{"compound": "Ag16CdBe7Si8Te32", "space_group": "#82", "method": "PBE0", "PBE0 band gap [eV]": 2.31}
{"compound": "AlI3Cl6", "space_group": "#15", "method": "PBE0", "PBE0 band gap [eV]": 3.37}
{"compound": "RbTmBr4", "space_group": "C2/c", "method": "PBE0", "remark": "4f levels left out", "PBE0 band gap [eV]": 6.12}
{"compound": "orthorhombic CaHfO3", "space_group": "Pnma", "method": "PBE0", "PBE0 band gap [eV]": 6.90}
{"compound": "ScMoO4", "space_group": "#2", "method": "PBE0", "PBE0 band gap [eV]": 2.66}
{"compound": "RbYBr4", "space_group": "#15", "method": "PBE0", "PBE0 band gap [eV]": 5.89}